Simulation summary

r2SCAN (VASP) predicts that the As vacancy at the intrinsic stacking fault on (111) in GaAs [F-43m] (charge +1, relative to its site in the bulk on the polar fault's lower-energy side) (remark: not checked against measurements; uncertain by about 0.005 eV from the potential step across the fault) has a segregation energy E_seg (negative if favourable) in locally hexagonal stacking, 0.4 Å from the fault centre on the anion-face side of -0.088 eV, an E_site at d = 2.9 Å from the fault center (cation-face side, hexagonal layer) of 0.032 eV, a relative energy of the site in a cubic-stacked layer 3.7 Å from the fault centre towards the anion-terminated face of -0.041 eV and a relative energy of the site in a cubic-stacked layer 10.2 Å from the fault centre towards the anion-terminated face of -0.016 eV.
HSE06 on r2SCAN geometries (VASP) predicts that substitutional N on the C site at the (4,1) stacking fault on the (0001) plane in silicon carbide [P6_3mc] (4H crystal, Zhdanov numbers ordered toward the Si face, Q = +1, vs. the same defect on a hexagonal bulk site on the energetically favored side of the polar fault) (remark: not checked against measurements; uncertain by about 0.005 eV from the potential step across the fault) has a relative energy of the site in a cubic-stacked layer 0.3 Å from the fault centre towards the anion-terminated face of 0.095 eV, a site energy ΔE in a cubic stacking environment, 2.2 Å from the centre of the planar defect towards the cation-terminated face of 0.178 eV and a relative energy of the site in a cubic-stacked layer 2.8 Å from the fault centre towards the anion-terminated face of 0.036 eV.
r2SCAN (VASP) predicts that As on P's site at the antiphase boundary on (110) in GaP [F-43m] (after sliding sideways from the ideal structure, charge 0, relative to its site in the bulk) (remark: not checked against measurements; the reference site may not be converged) has a segregation energy at a site with 1 phosphorus and 3 gallium neighbours, 1.0 Å from the fault centre of 0.021 eV, a segregation energy at a site with 4 gallium neighbours, 2.9 Å from the fault centre of 0.033 eV, a segregation energy at a site with 4 gallium neighbours, 4.8 Å from the fault centre of -0.008 eV and a segregation energy at a site with 4 gallium neighbours, 6.8 Å from the fault centre of 0.024 eV.
PBEsol on rescaled r2SCAN geometries (VASP) predicts that Sb_Ge at the ESF on the (111) plane in germanium [Fd-3m] (charge state 0, carrier included as in heavily doped material, relative to the bulk site) (remark: not checked against measurements) has a segregation energy in a cubic-stacked layer 1.2 Å from the fault centre of -0.011 eV, a segregation energy in a hexagonally stacked layer 2.0 Å from the fault centre of -0.041 eV and a segregation energy in a hexagonally stacked layer 4.5 Å from the fault centre of -0.048 eV.
r2SCAN (VASP) predicts that Bi substituting for Si at the (111) coherent twin boundary in silicon [Fd-3m] (charge state 0, carrier included as in heavily doped material, relative to the bulk site) (remark: not checked against measurements) has a segregation energy in a hexagonally stacked layer 1.2 Å from the fault centre of -0.055 eV, a segregation energy in a cubic-stacked layer 2.0 Å from the fault centre of -0.056 eV, a segregation energy in a cubic-stacked layer 4.3 Å from the fault centre of 0.026 eV, a segregation energy in a cubic-stacked layer 5.1 Å from the fault centre of 0.006 eV and a segregation energy in a cubic-stacked layer 7.5 Å from the fault centre of 0.004 eV.